DFT results

Ge4Pt3RuZr4 (Pm)
functional: r2SCAN
density: 10.91 g cm⁻³
mean nearest-neighbor separation: 2.605 angstrom
unit cell dimension a: 6.679 angstrom
cell parameter along the b axis: 3.998 angstrom
c-axis length: 7.651 angstrom
angle between the a and c axes of the conventional cell: 90.39 degrees